DFT-LDA predicts that InAl5Sb6 [P31m] (remark: doubtful) has a static dielectric constant of 13.5.

GGA-PBE predicts that C54 TiSi2 [Fddd] (biaxial ε∥ = -1.5%, (010) plane) has a longest Ti–neighbour distance in the first coordination sphere of 2.791 Å and an out-of-plane strain ε⊥ for the (010) orientation of 0.254 %.

MACE-MPA-0 (machine-learned potential) gives Sn2Au3Ni3 [Pm] a lowest optical phonon frequency at Γ (imaginary shown as negative) of 27.06 cm^-1.

GGA-PBEsol predicts that NbRuN2 [P4/mmm] (lattice parameters set to TaNbN2 values) has a DOS within ~0.2 eV of EF of 0.607 states/eV per atom and an average vF of 3.778 10⁵ m/s.